titanium tantalum carbide (Ti4Ta2C5) [C2/m] by r²SCAN => G-modulus 170 GPa, elastic modulus (E) 410 GPa
holmium indium oxide (Ho4In2O9) [Cmc21] by HSE06 (remark: 4f moments left out) => net spin moment 0.00 μB/atom